Relaxed structures from a DFT study of Cu on Al's site at the P core of the 30° Shockley partial in AlP (F-43m)

They can include metastable forms and reference structures, such as a clean host or a free molecule. Learned potentials proposed many of the starting structures, and made any amorphous part.

The defect in the dipole's cell (Al287CuP288), relaxed in r2SCAN:
576
Lattice="20.7067 -18.9869 0.9243 19.6401 18.9869 -0.847 0 0 15.4947" pbc="T T T"
P 12.065 9.069 -0.371
Al 14.315 9.856 -0.256
Al 27.74 9.876 -0.3
P 16.589 5.907 -0.208
P 23.318 5.914 -0.169
Al 18.829 6.694 -0.172
Al 25.544 6.706 -0.218
P 18.812 9.067 -0.185
P 25.518 9.072 -0.224
Al 21.05 9.856 -0.177
P 14.344 12.238 -0.232
Al 16.595 13.024 -0.155
Al 23.291 13.021 -0.17
Al 23.379 3.545 -0.11
P 21.058 12.228 -0.143
P 16.659 15.4 -0.07
P 23.317 15.391 -0.094
Al 21.273 0.384 0.029
Al 18.912 16.204 -0.045
P 12.47 -0.507 0.071
Al 25.942 -2.765 0.222
Al 12.568 -2.829 0.297
P 28.295 -6.71 0.369
P 30.561 -3.48 0.367
Al 10.358 -6.067 0.456
Al 30.54 -5.881 0.458
P 10.398 -3.75 0.471
P 8.101 -6.76 0.579
Al 5.896 -2.785 0.691
Al 32.832 -2.727 0.786
P 5.93 -0.407 0.833
Al 3.777 0.428 0.927
P 39.796 -0.405 1.018
Al 37.576 0.395 1.075
P 32.994 -0.365 1.154
P 4.084 2.784 1.16
Al 6.365 3.549 1.221
P 6.418 5.923 1.321
Al 33.312 3.624 1.414
P 33.352 5.982 1.455
Al 8.687 6.668 1.481
Al 10.942 9.885 1.544
P 11.02 2.689 1.579
P 31.086 2.92 1.571
P 13.208 5.902 1.634
Al 28.882 6.763 1.604
P 28.87 9.118 1.62
P 9.235 -0.598 1.66
Al 13.253 3.522 1.695
P 26.672 5.927 1.71
Al 15.453 6.693 1.714
P 15.445 9.071 1.693
Al 17.69 9.858 1.749
Al 24.401 9.857 1.721
P 17.783 2.754 1.812
P 24.509 2.756 1.83
Al 20.018 3.539 1.832
Al 26.724 3.557 1.772
P 19.96 5.91 1.773
Al 22.193 6.698 1.767
P 22.169 9.068 1.757
P 17.709 12.233 1.783
P 24.397 12.224 1.752
Al 19.951 13.026 1.802
P 29.006 -0.421 1.864
Al 11.364 0.35 1.946
Al 24.64 0.388 1.946
P 20.004 15.4 1.885
Al 22.244 16.206 1.866
P 15.696 -0.405 2.004
P 22.422 -0.409 1.969
Al 17.92 0.388 1.97
P 18.087 -16.218 2.121
Al 20.325 -15.418 2.085
P 20.328 -3.561 2.102
Al 15.846 -2.769 2.134
Al 22.559 -2.775 2.107
P 20.39 -13.045 2.164
Al 22.634 -12.257 2.171
Al 15.941 -12.232 2.224
P 22.655 -9.883 2.2
Al 18.175 -9.083 2.205
Al 24.901 -9.1 2.24
P 18.152 -6.716 2.189
P 24.892 -6.725 2.214
Al 20.386 -5.93 2.17
P 27.095 -3.562 2.193
Al 29.332 -2.741 2.233
Al 31.062 0.646 2.166
P 15.943 -9.868 2.251
Al 13.679 -5.951 2.28
Al 27.137 -5.935 2.282
P 13.642 -3.592 2.253
Al 9.23 -2.896 2.323
P 29.409 -9.921 2.374
Al 11.468 -9.103 2.382
P 11.454 -6.747 2.416
P 31.669 -6.705 2.423
Al 6.984 -5.977 2.527
Al 33.928 -5.944 2.62
P 7 -3.617 2.582
Al 7.243 0.392 2.647
P 33.983 -3.567 2.704
Al 36.254 -2.784 2.798
P 2.742 -0.405 2.873
Al 0.532 0.402 2.919
P 36.46 -0.414 2.993
Al 34.244 0.369 3.082
P 7.538 2.719 3.146
P 34.39 2.759 3.311
Al 32.239 6.753 3.413
Al 9.832 3.444 3.455
Al 30.03 3.682 3.548
P 9.818 5.846 3.451
P 29.995 6.029 3.534
Al 12.062 6.679 3.55
P 12.065 9.072 3.504
P 25.526 9.081 3.648
Al 14.315 9.86 3.619
Al 27.752 9.885 3.572
P 14.339 12.241 3.644
P 14.399 2.746 3.68
P 27.856 2.758 3.695
Al 16.644 3.535 3.734
P 16.59 5.909 3.667
P 23.325 5.916 3.702
Al 18.831 6.696 3.703
Al 25.551 6.713 3.651
P 18.815 9.07 3.688
Al 21.053 9.861 3.696
P 21.067 12.236 3.729
Al 16.59 13.024 3.721
Al 23.303 13.03 3.704
Al 27.965 0.373 3.838
P 21.16 2.754 3.778
Al 23.383 3.546 3.759
P 16.646 15.399 3.811
P 23.359 15.407 3.777
Al 18.896 16.201 3.832
P 19.081 -0.405 3.902
P 25.746 -0.408 3.91
Al 14.531 0.384 3.92
Al 21.299 0.387 3.894
P 21.428 -16.211 4.016
Al 23.679 -15.415 4.027
Al 19.202 -2.771 4.031
P 12.277 -0.413 4.044
Al 16.975 -15.42 4.072
P 17.04 -13.045 4.146
P 23.751 -13.042 4.111
Al 19.275 -12.251 4.108
P 19.29 -9.879 4.138
Al 21.529 -9.091 4.133
P 21.513 -6.719 4.115
Al 17.034 -5.931 4.129
Al 23.754 -5.937 4.137
P 16.982 -3.564 4.065
P 23.7 -3.566 4.064
Al 25.937 -2.77 4.098
Al 26.004 -12.259 4.172
P 26.035 -9.88 4.19
Al 14.83 -9.091 4.203
P 14.811 -6.731 4.2
P 28.3 -6.705 4.239
P 30.574 -3.464 4.23
Al 12.496 -2.774 4.162
P 12.603 -9.882 4.288
Al 28.288 -9.097 4.287
Al 10.31 -5.915 4.34
Al 30.545 -5.87 4.326
P 10.261 -3.515 4.361
P 8.098 -6.739 4.452
Al 5.963 -2.79 4.56
Al 32.867 -2.757 4.645
P 6.218 -0.414 4.661
Al 3.959 0.395 4.774
Al 31.127 0.645 4.771
P 39.748 -0.409 4.908
Al 37.538 0.398 4.966
P 4.117 2.766 5.023
P 33.194 -0.429 5.053
Al 6.385 3.539 5.079
P 6.427 5.918 5.183
Al 33.34 3.63 5.273
P 33.362 5.987 5.332
Al 8.688 6.677 5.354
Al 10.942 9.891 5.417
P 10.981 2.68 5.494
P 31.134 2.901 5.463
P 13.201 5.894 5.515
Al 28.88 6.768 5.485
P 28.87 9.123 5.497
Al 13.242 3.512 5.591
Al 26.723 3.558 5.617
P 19.966 5.914 5.645
P 26.671 5.929 5.581
Al 15.451 6.689 5.591
Al 22.198 6.7 5.638
P 15.444 9.067 5.566
P 22.17 9.07 5.629
Al 17.69 9.856 5.622
Al 24.402 9.856 5.594
P 24.395 12.222 5.63
P 17.799 2.758 5.686
P 24.507 2.757 5.701
Al 20.03 3.544 5.704
P 17.712 12.231 5.654
Al 19.953 13.026 5.673
P 20.01 15.4 5.75
Al 22.249 16.21 5.728
P 15.739 -0.407 5.829
P 29.193 -0.355 5.777
Al 17.952 0.392 5.817
Al 24.631 0.388 5.83
P 22.415 -0.408 5.853
P 18.077 -16.215 5.994
Al 20.316 -15.414 5.96
P 20.388 -13.042 6.038
Al 22.63 -12.247 6.046
Al 20.387 -5.929 6.047
P 20.328 -3.56 5.982
Al 15.853 -2.772 5.99
Al 22.56 -2.775 5.983
Al 15.949 -12.228 6.099
P 15.946 -9.864 6.134
P 22.657 -9.874 6.072
Al 18.178 -9.081 6.081
Al 24.904 -9.09 6.115
P 18.154 -6.714 6.069
P 24.902 -6.713 6.087
Al 13.682 -5.944 6.134
P 13.638 -3.578 6.077
P 27.122 -3.54 6.061
Al 29.365 -2.704 6.099
Al 11.245 0.372 6.068
P 29.41 -9.915 6.244
Al 11.47 -9.107 6.224
P 11.46 -6.75 6.225
Al 27.148 -5.919 6.151
P 31.667 -6.699 6.295
Al 6.982 -5.985 6.412
Al 9.205 -2.887 6.423
Al 33.928 -5.947 6.503
P 6.981 -3.626 6.494
P 33.978 -3.569 6.597
Al 36.247 -2.781 6.683
P 2.772 -0.398 6.68
Al 7.125 0.417 6.729
Al 0.557 0.403 6.752
P 36.438 -0.408 6.908
Al 34.233 0.426 6.996
P 7.504 2.755 7.039
P 9.215 -0.578 7.102
P 34.402 2.792 7.194
P 9.809 5.868 7.328
Al 32.237 6.769 7.283
Al 9.809 3.473 7.364
Al 30.01 3.64 7.393
P 30.004 5.998 7.404
Al 12.06 6.688 7.428
P 12.066 9.079 7.376
Al 27.743 9.878 7.447
P 16.599 5.921 7.541
Al 25.547 6.707 7.523
P 25.521 9.074 7.522
Al 14.319 9.858 7.494
P 14.348 12.237 7.517
P 14.429 2.756 7.554
P 27.831 2.785 7.566
Al 23.383 3.548 7.631
Al 16.662 3.552 7.606
P 23.32 5.916 7.577
Al 18.838 6.702 7.576
P 18.816 9.074 7.562
Al 21.054 9.86 7.57
P 21.059 12.231 7.605
Al 16.599 13.022 7.594
Al 23.292 13.021 7.579
Al 28.005 0.427 7.665
P 21.159 2.755 7.654
P 16.665 15.398 7.679
P 23.315 15.392 7.654
Al 18.918 16.204 7.705
P 19.061 -0.4 7.783
P 25.792 -0.398 7.769
Al 14.695 0.399 7.778
Al 21.282 0.386 7.771
P 21.437 -16.211 7.88
Al 23.688 -15.416 7.886
P 16.965 -3.557 7.941
P 23.712 -3.558 7.936
Al 19.191 -2.768 7.905
P 12.531 -0.436 7.887
Al 16.993 -15.411 7.953
P 17.047 -13.039 8.022
P 23.754 -13.042 7.975
Al 26.008 -12.267 8.039
Al 19.281 -12.247 7.984
P 19.297 -9.876 8.013
Al 21.534 -9.087 8.008
P 21.521 -6.716 7.988
Al 17.024 -5.925 8.003
Al 23.761 -5.931 8.01
Al 12.564 -2.807 8.037
Al 25.951 -2.765 7.963
P 26.035 -9.885 8.06
Al 14.819 -9.076 8.077
P 14.792 -6.709 8.077
P 28.296 -6.704 8.112
P 30.56 -3.474 8.109
P 12.584 -9.854 8.165
Al 28.286 -9.096 8.159
Al 10.365 -6.067 8.208
Al 30.542 -5.879 8.202
P 10.402 -3.745 8.22
P 8.105 -6.756 8.326
Al 5.893 -2.789 8.443
Al 32.835 -2.756 8.525
P 5.941 -0.408 8.582
Al 3.784 0.428 8.676
P 39.813 -0.407 8.775
Al 37.599 0.397 8.829
P 33.044 -0.384 8.898
P 4.085 2.786 8.904
Al 6.366 3.551 8.971
P 6.418 5.927 9.065
Al 33.345 3.635 9.154
P 33.356 5.989 9.201
Al 8.681 6.688 9.234
P 11.024 2.716 9.345
P 31.106 2.937 9.344
Al 28.88 6.773 9.347
Al 10.943 9.889 9.294
P 9.276 -0.579 9.379
P 13.213 5.916 9.386
P 15.449 9.076 9.443
P 28.872 9.128 9.369
Al 13.264 3.539 9.46
Al 26.716 3.567 9.507
P 19.965 5.917 9.521
P 26.671 5.936 9.457
Al 15.459 6.7 9.467
Al 22.197 6.705 9.513
P 22.173 9.074 9.504
Al 17.694 9.86 9.498
Al 24.405 9.863 9.467
P 17.713 12.235 9.532
P 24.403 12.231 9.5
P 17.797 2.761 9.565
P 24.506 2.759 9.575
Al 20.027 3.547 9.579
Al 19.955 13.027 9.552
P 20.01 15.401 9.635
Al 22.25 16.207 9.619
P 22.425 -0.406 9.715
P 29.047 -0.408 9.669
Al 17.948 0.395 9.719
Al 24.642 0.392 9.686
Al 31.109 0.65 9.723
Al 20.333 -15.415 9.833
P 20.331 -3.559 9.849
P 15.739 -0.398 9.759
Al 11.394 0.391 9.783
P 18.096 -16.216 9.869
P 20.394 -13.043 9.912
Al 22.637 -12.254 9.919
P 22.658 -9.879 9.947
P 18.155 -6.714 9.936
Al 20.388 -5.928 9.917
P 27.104 -3.554 9.941
Al 15.851 -2.763 9.88
Al 22.562 -2.773 9.853
Al 15.948 -12.228 9.969
P 15.946 -9.865 9.998
Al 18.178 -9.081 9.951
Al 24.904 -9.095 9.988
P 24.896 -6.719 9.961
Al 13.676 -5.922 10.027
Al 27.142 -5.932 10.028
P 13.632 -3.553 10.002
Al 29.349 -2.756 9.991
P 29.407 -9.907 10.119
Al 11.47 -9.092 10.131
Al 9.241 -2.879 10.077
P 11.457 -6.733 10.171
P 31.67 -6.702 10.169
Al 6.99 -5.968 10.275
P 7.01 -3.606 10.329
Al 33.931 -5.95 10.369
Al 7.262 0.402 10.39
P 33.986 -3.571 10.451
Al 36.259 -2.792 10.547
P 2.756 -0.404 10.625
P 36.469 -0.42 10.744
Al 0.546 0.403 10.673
Al 34.274 0.393 10.82
P 7.542 2.728 10.884
P 34.407 2.771 11.058
Al 9.836 3.468 11.236
P 9.812 5.868 11.19
Al 32.243 6.759 11.159
Al 29.997 3.702 11.292
P 29.994 6.04 11.28
Al 12.059 6.681 11.305
P 12.066 9.075 11.252
Al 27.754 9.902 11.319
P 14.406 2.751 11.428
P 27.833 2.776 11.443
P 16.593 5.913 11.417
P 23.324 5.922 11.449
Al 25.548 6.723 11.397
P 18.818 9.073 11.437
P 25.529 9.091 11.395
Al 14.316 9.86 11.371
Al 21.056 9.864 11.445
P 14.34 12.243 11.395
P 21.159 2.757 11.526
Al 16.644 3.54 11.484
Al 23.379 3.553 11.504
Al 18.833 6.7 11.452
P 21.073 12.238 11.478
Al 16.592 13.022 11.471
Al 23.309 13.035 11.453
P 23.371 15.412 11.527
Al 21.298 0.39 11.64
Al 27.928 0.401 11.596
P 16.648 15.398 11.561
Al 18.899 16.2 11.582
P 19.087 -0.404 11.655
P 25.733 -0.41 11.656
Al 14.534 0.383 11.657
P 21.433 -16.21 11.765
Al 16.995 -15.413 11.821
Al 23.683 -15.415 11.775
P 16.982 -3.564 11.811
P 23.7 -3.565 11.812
Al 19.202 -2.77 11.778
Al 25.938 -2.774 11.847
P 17.044 -13.04 11.893
P 23.752 -13.041 11.859
Al 26.006 -12.259 11.921
Al 19.28 -12.248 11.856
P 19.292 -9.876 11.886
P 26.034 -9.879 11.937
Al 14.83 -9.085 11.946
Al 21.531 -9.09 11.881
P 14.809 -6.724 11.94
P 21.514 -6.718 11.862
Al 17.034 -5.929 11.875
Al 23.755 -5.936 11.886
Al 12.5 -2.695 11.927
P 12.302 -0.339 11.859
P 12.603 -9.878 12.035
Al 28.287 -9.097 12.038
P 28.297 -6.704 11.989
P 30.57 -3.479 11.987
Al 10.315 -5.88 12.093
Al 30.545 -5.886 12.078
P 10.273 -3.476 12.117
P 8.105 -6.721 12.201
Al 5.977 -2.779 12.315
Al 32.857 -2.776 12.387
P 6.244 -0.407 12.411
Al 3.979 0.395 12.525
P 33.146 -0.418 12.749
P 39.747 -0.409 12.656
Al 37.539 0.4 12.719
Al 31.085 0.651 12.701
P 4.118 2.766 12.77
Al 6.386 3.536 12.825
P 6.429 5.916 12.929
Al 33.351 3.633 13.019
P 33.358 5.987 13.078
Al 8.691 6.676 13.105
P 10.932 2.599 13.186
P 31.122 2.921 13.192
Al 28.873 6.778 13.233
P 28.868 9.13 13.242
Al 10.943 9.887 13.167
Al 13.168 3.459 13.319
P 13.188 5.864 13.259
P 26.665 5.939 13.328
Al 15.435 6.674 13.338
P 15.44 9.057 13.314
Al 24.405 9.864 13.342
P 17.796 2.756 13.435
P 24.494 2.76 13.447
Al 26.702 3.572 13.373
P 19.965 5.914 13.394
Al 22.197 6.703 13.387
P 22.173 9.073 13.378
Al 17.686 9.85 13.37
P 17.711 12.227 13.402
P 24.405 12.232 13.378
Al 19.953 13.024 13.421
P 29.143 -0.374 13.52
Al 20.026 3.544 13.453
P 20.012 15.399 13.498
Al 22.252 16.21 13.475
P 15.738 -0.41 13.574
P 22.4 -0.41 13.599
Al 17.945 0.389 13.568
Al 24.608 0.391 13.577
P 18.081 -16.215 13.747
Al 20.321 -15.414 13.71
P 20.325 -3.562 13.73
Al 15.847 -2.772 13.736
Al 22.555 -2.776 13.731
P 20.389 -13.042 13.786
Al 15.948 -12.228 13.846
Al 22.632 -12.248 13.794
P 22.657 -9.875 13.821
Al 18.177 -9.082 13.829
P 18.151 -6.714 13.816
P 24.9 -6.715 13.836
Al 20.385 -5.93 13.795
P 13.637 -3.582 13.817
P 27.116 -3.543 13.814
Cu 11.208 0.348 13.822
P 15.944 -9.865 13.877
Al 24.904 -9.092 13.865
Al 13.682 -5.94 13.875
Al 27.146 -5.924 13.905
Al 29.363 -2.732 13.862
P 29.41 -9.915 13.994
Al 11.469 -9.1 13.97
P 11.459 -6.745 13.969
P 31.668 -6.703 14.046
Al 6.992 -5.962 14.161
Al 33.925 -5.94 14.25
P 7.01 -3.601 14.245
Al 9.233 -2.803 14.185
P 33.969 -3.557 14.345
Al 36.242 -2.78 14.428
P 2.773 -0.398 14.423
Al 0.557 0.403 14.498
Al 7.157 0.413 14.494
P 36.401 -0.404 14.641
Al 34.187 0.426 14.759
P 7.492 2.758 14.788
P 9.268 -0.504 14.893
P 34.389 2.791 14.943
Al 32.233 6.766 15.034
Al 9.815 3.428 15.052
P 9.809 5.842 15.071
P 29.998 6.001 15.142
Al 29.991 3.644 15.154
Al 12.052 6.673 15.166
P 14.399 2.73 15.283
P 27.814 2.785 15.304
Al 16.632 3.533 15.346
Al 27.962 0.426 15.422
P 21.155 2.752 15.403
P 19.05 -0.403 15.536
P 25.757 -0.402 15.504
Al 14.617 0.364 15.497
P 21.438 -16.212 15.63
Al 23.69 -15.417 15.635
Al 16.984 -15.413 15.701
P 23.754 -13.044 15.723
Al 19.277 -12.249 15.732
P 21.517 -6.719 15.736
P 16.961 -3.559 15.688
P 23.705 -3.562 15.683
Al 19.186 -2.77 15.654
P 17.042 -13.041 15.769
Al 26.011 -12.272 15.786
P 19.293 -9.878 15.76
P 26.035 -9.889 15.809
Al 14.818 -9.081 15.822
Al 21.532 -9.09 15.756
P 14.791 -6.716 15.817
Al 17.021 -5.926 15.751
Al 23.757 -5.934 15.759
P 12.583 -9.858 15.908
Al 28.287 -9.102 15.91
